Calculated properties

[ωB97X-D3(BJ)] gaseous TiH(iPr)3⁻, doublet, anion of: hydridotriisopropyltitanium: q_Hirshfeld(Ti) = 0.30 e, Hirshfeld atomic charge of the terminal H on the Ti centre = -0.26 e, least positive Hirshfeld charge on one isopropyl ligand = -0.36 e, most positive Hirshfeld charge on one isopropyl ligand = -0.34 e, Hirshfeld spin on Ti = 0.92, Hirshfeld spin population on the terminal H atom bonded to the central Ti = 0.01